1. HfSSe, sheet, +0.75% biaxial strain in its plane: PBE EA 4.93 eV